CH2CH2OH on CH3/Ru(0001) at a precoverage of 5.9 CH3/nm², in-plane cell area 1.02 nm²
functional: rev-vdW-DF2
d(C_ads–Ru_surf), shortest: 2.18 angstrom
d(O_ads–Ru_surf), shortest: 2.20 angstrom
largest C-H bond length inside the adsorbate: 1.11 angstrom
length of the C–C bond in the adsorbed state: 1.51 angstrom
C-O bond length of the adsorbed species: 1.46 angstrom
O-H bond length of the adsorbed species: 0.98 angstrom

CH3C(CH)OH(ads) on RuAl(110) with Al/Ru termination
functional: rev-vdW-DF2
d(C_ads–Ru_surf), shortest: 2.08 angstrom
d(C_ads–Al_surf), shortest: 2.28 angstrom
d(O_ads–Al_surf), shortest: 1.98 angstrom
largest C-H bond length inside the adsorbate: 1.11 angstrom
length of the longest C-C bond within the adsorbed species: 1.50 angstrom
C-O bond length of the adsorbed species: 1.50 angstrom